Computed values

[r2SCAN meta-GGA] LuTaO4 (C2/m): avg. distance from Lu to its 6 NNs = 2.226 angstrom